{"compound": "monoclinic RuAlO₄", "space_group": "P2₁/c", "method": "DFT (r2SCAN)", "bulk-to-shear modulus ratio": 2.02, "compressional wave velocity [km s⁻¹]": 8.47, "shear sound velocity [km s⁻¹]": 4.63, "Debye velocity [km s⁻¹]": 5.16, "Debye temperature [K]": 718, "κ_min [W/mK]": 2.2}
{"compound": "cubic Fe₂Re₃", "space_group": "P4₁32", "method": "DFT (r2SCAN)", "remark": "metallic, and in good metals electrons carry most of the heat", "bulk-to-shear modulus ratio": 4.27, "compressional wave velocity [km s⁻¹]": 4.74, "shear sound velocity [km s⁻¹]": 2.00, "Debye velocity [km s⁻¹]": 2.26, "Debye temperature [K]": 285, "κ_min [W/mK]": 0.87}
{"compound": "tetragonal AgPt₆Ta", "space_group": "P4/mmm", "method": "DFT (r2SCAN)", "remark": "metallic, and in good metals electrons carry most of the heat", "bulk-to-shear modulus ratio": 2.93, "compressional wave velocity [km s⁻¹]": 4.27, "shear sound velocity [km s⁻¹]": 2.07, "Debye velocity [km s⁻¹]": 2.33, "Debye temperature [K]": 277, "κ_min [W/mK]": 0.75}
{"compound": "CuSeO3", "space_group": "P-1", "method": "DFT (r2SCAN)", "bulk-to-shear modulus ratio": 1.42, "compressional wave velocity [km s⁻¹]": 3.23, "shear sound velocity [km s⁻¹]": 1.95, "Debye velocity [km s⁻¹]": 2.15, "Debye temperature [K]": 269, "κ_min [W/mK]": 0.70}
{"compound": "monoclinic AlSrSbO₅", "space_group": "C2/c", "method": "DFT (r2SCAN)", "bulk-to-shear modulus ratio": 3.36, "compressional wave velocity [km s⁻¹]": 5.94, "shear sound velocity [km s⁻¹]": 2.74, "Debye velocity [km s⁻¹]": 3.09, "Debye temperature [K]": 390, "κ_min [W/mK]": 1.1}
{"compound": "orthorhombic AlZn₅La₆", "space_group": "Cmmm", "method": "DFT (r2SCAN)", "remark": "metallic, and in good metals electrons carry most of the heat", "bulk-to-shear modulus ratio": 1.86, "compressional wave velocity [km s⁻¹]": 3.67, "shear sound velocity [km s⁻¹]": 2.05, "Debye velocity [km s⁻¹]": 2.29, "Debye temperature [K]": 228, "κ_min [W/mK]": 0.48}
{"compound": "cubic AgRhCa₆Sr₂", "space_group": "Fm3̄m", "method": "DFT (r2SCAN)", "remark": "metallic, and in good metals electrons carry most of the heat", "bulk-to-shear modulus ratio": 1.95, "compressional wave velocity [km s⁻¹]": 3.82, "shear sound velocity [km s⁻¹]": 2.11, "Debye velocity [km s⁻¹]": 2.35, "Debye temperature [K]": 207, "κ_min [W/mK]": 0.39}
{"compound": "orthorhombic Pt₃Nb₅", "space_group": "Cmmm", "method": "DFT (r2SCAN)", "remark": "metallic, and in good metals electrons carry most of the heat", "bulk-to-shear modulus ratio": 3.29, "compressional wave velocity [km s⁻¹]": 4.90, "shear sound velocity [km s⁻¹]": 2.28, "Debye velocity [km s⁻¹]": 2.57, "Debye temperature [K]": 298, "κ_min [W/mK]": 0.80}
{"compound": "tetragonal AlZn₄Ba₅", "space_group": "P4/mmm", "method": "DFT (r2SCAN)", "remark": "metallic, and in good metals electrons carry most of the heat", "bulk-to-shear modulus ratio": 1.44, "compressional wave velocity [km s⁻¹]": 3.09, "shear sound velocity [km s⁻¹]": 1.85, "Debye velocity [km s⁻¹]": 2.05, "Debye temperature [K]": 188, "κ_min [W/mK]": 0.36}
{"compound": "orthorhombic Ir₂RuCr", "space_group": "Pmm2", "method": "DFT (r2SCAN)", "remark": "metallic, and in good metals electrons carry most of the heat", "bulk-to-shear modulus ratio": 1.56, "compressional wave velocity [km s⁻¹]": 5.73, "shear sound velocity [km s⁻¹]": 3.37, "Debye velocity [km s⁻¹]": 3.74, "Debye temperature [K]": 466, "κ_min [W/mK]": 1.2}
{"compound": "RhCuZnIn", "space_group": "F-43m", "method": "DFT (r2SCAN)", "remark": "metallic, and in good metals electrons carry most of the heat", "bulk-to-shear modulus ratio": 6.16, "compressional wave velocity [km s⁻¹]": 4.29, "shear sound velocity [km s⁻¹]": 1.57, "Debye velocity [km s⁻¹]": 1.78, "Debye temperature [K]": 216, "κ_min [W/mK]": 0.69}
{"compound": "HfZr2Zn", "space_group": "P4/mmm", "method": "DFT (r2SCAN)", "remark": "metallic, and in good metals electrons carry most of the heat", "bulk-to-shear modulus ratio": 2.36, "compressional wave velocity [km s⁻¹]": 4.35, "shear sound velocity [km s⁻¹]": 2.26, "Debye velocity [km s⁻¹]": 2.53, "Debye temperature [K]": 274, "κ_min [W/mK]": 0.65}